DFT results

* Mo(PF3)2* → Mo(PF3)* + PF3* on Mo(110): r2SCAN+rVV10//rev-vdW-DF2 (remark: the same calculation in rev-vdW-DF2 missed its lab check; only an estimate, as no saddle converged) intrinsic activation energy of the surface step, from the adsorbed reactant 0.46 eV